First-principles data

Within unimolecular rate theory on PBE0-D3(BJ), gaseous Rh(C2H4)2Cp (10 Pa in 100 Pa of N2) (remark: the same calculation in ωB97M-V missed its lab check on main-group rates) is found to have a log10 of an upper bound on the total one-step unimolecular decomposition rate in s⁻¹ (100 °C) of -5.8, a log10 of an upper bound on the total one-step unimolecular decomposition rate in s⁻¹ (200 °C) of -0.7, a log10 of an upper bound on the total one-step unimolecular decomposition rate in s⁻¹ (300 °C) of 2.6, a log10 of an upper bound on the total one-step unimolecular decomposition rate in s⁻¹ (400 °C) of 4.8 and a temperature at which an upper bound on the total one-step unimolecular decomposition rate reaches 0.01 s⁻¹ of 170 °C.

Within unimolecular rate theory on ωB97M(2)//PBE0-D3(BJ), gaseous CoCl2 (10 Pa in 100 Pa of N2) (remark: the same calculation in ωB97M-V missed its lab check on main-group rates; faster routes may be missing) is found to have a log10 of an upper bound on the total one-step unimolecular decomposition rate in s⁻¹ (100 °C) of -47.9, a log10 of an upper bound on the total one-step unimolecular decomposition rate in s⁻¹ (200 °C) of -34.3, a log10 of an upper bound on the total one-step unimolecular decomposition rate in s⁻¹ (300 °C) of -25.6 and a log10 of an upper bound on the total one-step unimolecular decomposition rate in s⁻¹ (400 °C) of -20.1.